GGA-PBEsol predicts that orthorhombic In₄TeSe₂S (Fmm2) has a minimum optical phonon frequency ω_min at the Γ point (imaginary modes negative) of -35.49 cm^-1.
GGA-PBE gives orthorhombic CdZn₁₁ (Pmm2) (-0.5% biaxial strain in the (100) plane) a maximum distance from Cd to its first-shell neighbors of 2.971 Å.
AM05 gives Li13Sn5 (P-3m1) (at 6 GPa) a calculated bandgap of 0.00 eV.
mBJ predicts that tetragonal PbSrZr₂O₆ (P4/mmm) (at 12 GPa) has a calculated smallest valence-to-conduction band gap at the same k-point of 4.309 eV.
r²SCAN predicts that monoclinic TiWAl₆ (C2/m) (+3% uniaxial strain along [010], other dimensions held) has a density of states N(E) averaged over approximately EF ± 0.2 eV of 0.232 states/eV per atom, an E(ε) − E(0) of 9.985 meV per atom and a tension-positive uniaxial stress of 6.957 GPa.
GGA-PBEsol gives rhombohedral BiMn₂SbO₆ (R3) (+0.75% biaxial strain in the (0001) plane) a lattice parameter a of 5.561 Å, a c of 13.63 Å, a volumetric mass density of 7.323 g/cm³, a mean nearest-neighbour distance of 2.023 Å, a distance from oxygen to the closest atom in its first coordination shell of 1.947 Å and a maximum distance from O to its first-shell neighbors of 2.139 Å.
LAK gives orthorhombic W₂CoAg (Pmmm) (on the lattice of Ru2CoAg) a net spin moment of 0.36 μB per atom.
r²SCAN predicts that orthorhombic ZrNbGe₄ (F222) (on the lattice of TiNbGe4) has a mean nearest-neighbour distance of 2.621 Å and an average distance from the Zr site to its 10 nearest neighbors of 2.801 Å.